r2SCAN+rVV10 run on (0001)-oriented hexagonal La₂O₃ with a hydroxyl-terminated surface carrying 10.0 OH sites per nm², reaction O-H* + Hf(NMe2)4 → O-Hf(NMe2)3* + HNMe2 (Hf(NMe2)4 = tetrakis(dimethylamido)hafnium) at a full inhibitor layer of aniline (bound by aniline + OH* → C6H6N* + H2O; 3.3 per nm²), slab cell with a surface area of 1.20 nm² (remark: an unconfirmed saddle; the slab has a lower form; the surface has many forms, and lower ones may exist) finished: H–N distance of the forming or breaking bond in the activated complex = 3.29 Å, Hf–O distance of the forming or breaking bond in the activated complex = 2.85 Å, O–H distance of the forming or breaking bond in the activated complex = 0.97 Å, Hf–N distance of the forming or breaking bond in the activated complex = 2.12 Å
r2SCAN+rVV10 run on amorphous Si₃N₄ with surface densities of 4.3 NH₂ and 4.3 NH per nm², reaction N-H* + Hf(NMe2)4 → N-Hf(NMe2)3* + HNMe2 (Hf(NMe2)4 = tetrakis(dimethylamido)hafnium) at a full inhibitor layer of 1,2-ethanedithiol (bound by ethanedithiol + NH2* → C2H5S2* + NH3; 3.4 per nm²), less one molecule per cell,, slab cell with a surface area of 1.16 nm² (remark: one patch of a glass that a learned potential made; the reference layer relaxed to a lower form; the slab has a lower form) finished: shortest reacting H–N bond distance in the transition-state structure, of 4 = 1.10 Å, transition-state H···N separation, maximum of 4 reacting pairs = 1.63 Å, min of the two reacting Hf-N distances at the TS = 2.22 Å, d_long(Hf-N) of the reacting pairs at the TS = 2.65 Å
r2SCAN+rVV10 run on amorphous HfO₂ with 6.7 OH/nm², reaction O-H* + ZrCp(NMe2)3 → O-Zr(C5H5)(NMe2)2* + HNMe2 (ZrCp(NMe2)3 = (cyclopentadienyl)tris(dimethylamido)zirconium) at a full inhibitor layer of (dimethylamino)trimethylsilane (bound by SiMe3(NMe2) + H* → SiC3H9* + C2H7N; 2.5 per nm²), less one molecule per cell,, slab cell with a surface area of 1.19 nm² (remark: an unconfirmed saddle; one patch of a glass that a learned potential made) finished: H–N distance of the forming or breaking bond in the activated complex = 1.89 Å, Zr–O distance of the forming or breaking bond in the activated complex = 2.91 Å, O–H distance of the forming or breaking bond in the activated complex = 1.00 Å, Zr–N distance of the forming or breaking bond in the activated complex = 2.19 Å
r2SCAN+rVV10 run on disordered RuO2 layer on Ru(0001), with 3.8 OH per nm² (a model of ruthenium's native oxide), reaction O-H* + Hf(NMe2)4 → O-Hf(NMe2)3* + HNMe2 (Hf(NMe2)4 = tetrakis(dimethylamido)hafnium) at a full inhibitor layer of butanethiol (bound by BuSH + OH* → C4H9S* + H2O; 3.8 per nm²), less one molecule per cell,, 1.57 nm² cell (remark: an unconfirmed saddle; one patch of a glass that a learned potential made; the reference layer relaxed to a lower form) finished: H–N distance of the forming or breaking bond in the activated complex = 1.30 Å, Hf–O distance of the forming or breaking bond in the activated complex = 3.71 Å, O–H distance of the forming or breaking bond in the activated complex = 1.20 Å, Hf–N distance of the forming or breaking bond in the activated complex = 2.14 Å